Within PBEsol, the Σ83 (119)[1-10] symmetric tilt grain boundary in fluorite NiSi2 (remark: not checked against measurements) is found to have a grain boundary energy of 0.899 J/m².
the Σ9 (111)/(-1-15)[1-10] asymmetric tilt grain boundary in CsCl-type RuAl was studied in RPBE (remark: not checked against measurements), where its grain boundary energy equals 1.614 J/m².
Within PBEsol, the Σ25 (534)[11-2] symmetric tilt grain boundary in bcc Fe (remark: the same calculation in r2SCAN missed its lab check; the boundary has opposed moments) is found to have a grain boundary energy of 1.638 J/m².
the Σ5 (210)[001] symmetric tilt grain boundary in fcc Cu was studied in r2SCAN (remark: this method missed its lab check), where its grain boundary energy equals 0.998 J/m² and its excess volume per area equals 0.35 Å.
Within PBEsol, the (212) twin boundary in C11b WSi2 (remark: not checked against measurements) is found to have a grain boundary energy of 2.041 J/m².
Within RPBE, the Σ3 (44-5)/(-2-27)[1-10] asymmetric tilt grain boundary in fcc Al (remark: the same calculation in r2SCAN missed its lab check) is found to have a grain boundary energy of 0.375 J/m².
a twin boundary on the (31-42) plane of hcp Os was studied in r2SCAN (remark: this method missed its lab check), where its grain boundary energy equals 2.588 J/m² and its excess volume per area equals 0.34 Å.
(11-23)/(11-23) symmetric tilt interface with common [1-100] axis between two grains of hcp Re was studied in PBEsol (remark: the same calculation in r2SCAN missed its lab check), where its grain boundary energy equals 1.603 J/m².
the Σ9 (221)[1-10] STGB in fcc Ir was studied in RPBE (remark: the same calculation in r2SCAN missed its lab check), where its grain boundary energy equals 1.180 J/m².
the asymmetric 35.4° grain boundary (1 -4 1)/(-11 -4 5) (Σ27) in CsCl-type IrAl was studied in PBEsol (remark: not checked against measurements), where its grain boundary energy equals 1.59 J/m².
the Σ9 (111)/(-1-15)[1-10] asymmetric tilt grain boundary in CsCl-type RhAl was studied in PBEsol (remark: not checked against measurements), where its grain boundary energy equals 1.685 J/m².
Within RPBE, (11-24)/(11-24) symmetric tilt interface with common [1-100] axis between two grains of hcp Ti (remark: the same calculation in r2SCAN missed its lab check; may depend on the cell's size; the boundary is a wide layer) is found to have a grain boundary energy of 0.436 J/m².
the (212) twin boundary in β-tin was studied in RPBE (remark: the same calculation in r2SCAN missed its lab check; may depend on the cell's size; the boundary is a wide layer), where its grain boundary energy equals 0.187 J/m².
the Σ9 (111)/(-1-15)[1-10] asymmetric tilt grain boundary in bcc Nb was studied in RPBE (remark: the same calculation in r2SCAN missed its lab check; may depend on the cell's size), where its grain boundary energy equals 1.246 J/m².
Within r2SCAN, the asymmetric 48.2° grain boundary (5 -7 1)/(-1 -1 1) (Σ15) in L12 Zr3Al (remark: not checked against measurements) is found to have a grain boundary energy of 0.86 J/m².
Within RPBE, the Σ3 (11-1)/(-1-15)[1-10] asymmetric tilt grain boundary in CsCl-type NiAl (remark: not checked against measurements) is found to have a grain boundary energy of 0.512 J/m².
Within r2SCAN, an hcp Hf bicrystal boundary of symmetric tilt type, GB plane (11-22), tilt axis [1-100] (remark: this method missed its lab check) is found to have a grain boundary energy of 0.387 J/m² and an excess volume per area of 0.09 Å.
the Σ5 (210)[001] symmetric tilt grain boundary in bcc Mo was studied in PBEsol (remark: the same calculation in r2SCAN missed its lab check), where its grain boundary energy equals 2.093 J/m².
Within PBEsol, the asymmetric 35.4° grain boundary (1 -4 1)/(-11 -4 5) (Σ27) in L12 Al3Li (remark: not checked against measurements) is found to have a grain boundary energy of 0.65 J/m².
the Σ21 (111) twist grain boundary in rock-salt TiN was studied in PBEsol (remark: not checked against measurements), where its grain boundary energy equals 1.855 J/m².
Within RPBE, the asymmetric 67° grain boundary (0 1 -3)/(-3 -2 3) in D023 Al3Zr (remark: not checked against measurements) is found to have a grain boundary energy of 1.08 J/m².
the Σ11 (995)/(-3 -3 13)[1-10] asymmetric tilt grain boundary in diamond-cubic Si was studied in PBEsol (remark: not checked against measurements), where its grain boundary energy equals 0.643 J/m².
Within PBEsol, the asymmetric 48.9° grain boundary (1 -4 0)/(-10 -2 7) (Σ51) in bcc W (remark: not checked against measurements) is found to have a grain boundary energy of 2.8 J/m².
the (22-45) twin boundary in WC-type MoP was studied in PBEsol (remark: not checked against measurements), where its grain boundary energy equals 1.838 J/m².
a Σ19 [-111] symmetric tilt boundary on (532) planes in face-centered cubic Au was studied in RPBE (remark: the same calculation in r2SCAN missed its lab check), where its grain boundary energy equals 0.308 J/m².
Within PBEsol, the asymmetric 40.5° grain boundary (5 -14 3)/(-5 -13 6) (Σ23) in fluorite CoSi2 (remark: not checked against measurements; a lower structure may exist; may depend on the cell's size) is found to have a grain boundary energy of 1.33 J/m².
Within PBEsol, the Σ13 (320)[001] symmetric tilt grain boundary in L12 Al3Sc (remark: not checked against measurements; a lower structure may exist) is found to have a grain boundary energy of 0.945 J/m².
the Σ51 (117)[1-10] symmetric tilt grain boundary in rock-salt TiC was studied in PBEsol (remark: not checked against measurements), where its grain boundary energy equals 2.059 J/m².
the (33-64) twin boundary in WC-type TaN was studied in PBEsol (remark: not checked against measurements; a lower structure may exist), where its grain boundary energy equals 3.699 J/m².
Within r2SCAN, the Σ25 (430)[001] symmetric tilt grain boundary in fcc Rh (remark: this method missed its lab check) is found to have a grain boundary energy of 1.427 J/m² and an excess volume per area of 0.26 Å.
the Σ83 (735)[11-2] symmetric tilt grain boundary in rock-salt MgO was studied in HSE06 (remark: not checked against measurements), where its grain boundary energy equals 2.537 J/m².
the Σ3 (110) twist grain boundary in bcc V was studied in r2SCAN (remark: this method missed its lab check), where its grain boundary energy equals 0.237 J/m² and its excess volume per area equals 0.23 Å.